First-principles data

When EtOH adsorbed on amorphous SiO2 with 4.1 OH per nm² (coverage 0.69 per nm², intact) is calculated with ωB97M-V//r2SCAN+rVV10 (remark: the same calculation in r2SCAN+rVV10 missed its lab check; one small patch, and a learned potential made the glass; the surface is metastable, as it has a lower form), the energy of adsorption, negative when adsorption is favorable is -0.96 eV.